| Crystal | Space group | Method | min. optical phonon freq. at Γ (imag. as negative) [cm⁻¹] |
|---|---|---|---|
| tetragonal AuGaS2 | I-42d, no. 122 | BEEF-vdW | -44.03 |
| HgI | I4/mmm | HSE06+D3(BJ) | 11.75 |